DFT results

MgYNi4 intermetallic (F-43m, no. 216), under uniaxial strain of +2% in the [110] direction, other dimensions fixed by r2SCAN meta-GGA → density of states within about 0.2 eV of the Fermi level 0.775 states/eV per atom, energy relative to the unstrained cell 3.414 meV/atom, uniaxial stress, positive in tension 4.098 GPa